DFT results

tetragonal InTe by r²SCAN+rVV10 -> shear modulus 15 GPa, Young's modulus 38 GPa
HfFeAl (Cmcm), (100) surface by r2SCAN -> surface energy 2.26 J/m2
cubic antiperovskite Sr3AsN by AFQMC on the volume (against r²SCAN) -> correction by AFQMC to the volume -0.5 %
BaAl2SiS6 (P1) by HSE06 -> theoretical least direct gap 4.01 eV, density 2.94 g/cm³, energy above competing phases 20 meV/atom
alpha-BaAlF5 by HSE06 -> theoretical least direct gap 10.01 eV
rhombohedral LaHf3N4 (R-3m) by r2SCAN -> volume 12.9 Å³/atom
cubic CsSrH3 (Pm-3m) by the RPA on a reaction (on r²SCAN's orbitals, with some energies from r²SCAN) (remark: from its rivals) -> mean energy to give off all its H2 by the RPA 1.71 eV per molecule
trigonal Mg2VO3 (P-3m1) by r²SCAN+U+rVV10 -> density 4.31 g/cm³, energy above competing phases -3 meV/atom